DFT results

Task: estimate the r2SCAN+rVV10 result for ordered Mg0.75Hg0.25Te [I-42m].
Answer: ρ_calc 4.83 g/cm3, formation energy with respect to competing phases 10 meV per atom and atomization energy per atom 2.83 eV per atom

Q: What does DFT (r2SCAN) give for TiMnLiO4 [C2/c]?
A: The ρ_calc is 3.93 g/cm3, the formation energy with respect to competing phases is 25 meV per atom and the atomization energy per atom is 5.64 eV per atom.

Task: estimate the r2SCAN+rVV10 result for rock salt SnSe [Fm-3m].
Answer: ρ_calc 6.13 g/cm3, atomization energy per atom 3.52 eV per atom and DOS(E_F) 0.013 per eV per atom
Measurements on SnSe (Pnma) find a cohesive energy of 619 kJ/mol (heats of formation). Measurements on SnSe (orthorhombic, Pnma) find a density of 6.18 g/cm³.

Q: What does DFT (r2SCAN) give for SmLiTe2 [R-3m]?
A: The ρ_calc is 5.70 g/cm3 and the formation energy with respect to competing phases is -25 meV per atom.

Task: estimate the r2SCAN+U result for double perovskite CrMn2SbO6.
Answer: ρ_calc 5.92 g/cm3 and formation energy with respect to competing phases 31 meV per atom

Q: What does DFT (r2SCAN) give for Ge5Te6 [C2/c]?
A: The ρ_calc is 5.43 g/cm3, the formation energy with respect to competing phases is 57 meV per atom and the atomization energy per atom is 3.01 eV per atom.

Task: estimate the r2SCAN+rVV10 result for AlCs3O3 [P2_1/c].
Answer: ρ_calc 4.92 g/cm3, formation energy with respect to competing phases -5 meV per atom and atomization energy per atom 4.25 eV per atom

Q: What does DFT (r2SCAN) give for Ga4La3Ge4 [P2/m]?
A: The ρ_calc is 6.30 g/cm3, the formation energy with respect to competing phases is 9 meV per atom, the atomization energy per atom is 4.21 eV per atom and the DOS(E_F) is 0.14 per eV per atom.

Task: estimate the r2SCAN+rVV10 result for AlSr3Sb3 [Cmce].
Answer: ρ_calc 4.56 g/cm3, formation energy with respect to competing phases -25 meV per atom and atomization energy per atom 3.63 eV per atom
As measured, it has a density of 4.68 g/cm³ (orthorhombic, directly measured density).

Task: estimate the DFT (r2SCAN) result for Ti3ZrCa4Ge4O20 [P-1].
Answer: ρ_calc 4.23 g/cm3, formation energy with respect to competing phases 5 meV per atom and atomization energy per atom 6.03 eV per atom

Q: What does DFT (r2SCAN) give for VCu3Se4 [P-43m]?
A: The ρ_calc is 5.32 g/cm3, the formation energy with respect to competing phases is -124 meV per atom and the atomization energy per atom is 3.88 eV per atom.

Task: estimate the DFT (r2SCAN) result for Y3VO6 [Cmc21].
Answer: ρ_calc 5.13 g/cm3, formation energy with respect to competing phases 69 meV per atom and atomization energy per atom 6.92 eV per atom